DFT results

isolated NO molecule on unsupported graphene perforated by a one-ring, six-atom pore
functional: RPBE-D3(0) on r²SCAN+rVV10 geometries
remark: r2SCAN+rVV10 missed its lab check on the few such cases measured; one such state, which may not be the lowest
dissociative chemisorption energy with respect to the gas-phase reference: -8.00 eV

isolated NH<sub>3</sub> molecule on an unsupported 1H-MoS<sub>2</sub> monolayer containing a vacancy of one Mo together with all six of its S neighbours
functional: r²SCAN+rVV10
remark: r2SCAN+rVV10 missed its lab check on the few such cases measured; the empty opening is metastable; the gas bonds to the opening on its way, and may stay there; the molecule can also react with the sheet; only a gas that has settled in a well meets a barrier
energy at the translocation transition state relative to the isolated gas species and membrane: -0.92 eV

one CH<sub>4</sub> molecule on suspended monolayer h-BN containing an 16-atom pore of four rings fused as in pyrene, edged by 10 atoms each terminated with one H, the relaxed defect's two sides differ, and one is called the upper
functional: RPBE-D3(0) on r²SCAN+rVV10 geometries
remark: r2SCAN+rVV10 missed its lab check on the few such cases measured; the top lies outside the opening, and another way may avoid it; partly strain, at r2SCAN+rVV10's lattice constant; only a gas that has settled in a well meets a barrier
energy at the translocation transition state relative to the isolated gas species and membrane: -0.169 eV